DFT results

Formula; Space group; System; Theory; Result
TiVPb2S8; P-3m1; -; PBEsol+DMFT; computed band gap 0.00 eV
NaCN; R3m; -; BEEF-vdW; effective mass of electrons 1.21 mₑ
TaMoIr2Co4; Cmmm; -0.75% uniaxial strain along [001]; r2SCAN; total magnetic moment per atom 0.29 μ_B/atom
BiAsOS2; P4/nmm; -; r2SCAN+D3(BJ); computed Eg^dir 0.462 eV
ScNiCr2O6; R3; -; PBEsol; "mean density of states in a window of roughly ±0.2 eV centred on EF 0.505 states/eV per atom; spin polarization near EF 99.96 %; maximum spin magnetic moment on a single atom 2.429 μB"
Ba3Ta2CrO9; P-3m1; +2% strain along [0001], no Poisson relaxation; PBEsol; total magnetic moment per atom 0.13 μ_B/atom
Sr2Pt3CdSb4; P-4m2; -; MS1; mean density of states in a window of roughly ±0.2 eV centred on EF 0.268 states/eV per atom
Hf3Zr3PtSb2; P-62m; +1% equibiaxial strain in (0001); r2SCAN; "mean density of states in a window of roughly ±0.2 eV centred on EF 0.519 states/eV per atom; E(ε) − E(0) 3.183 meV per atom; average in-plane normal stress (+ tensile, − compressive) 2.369 GPa"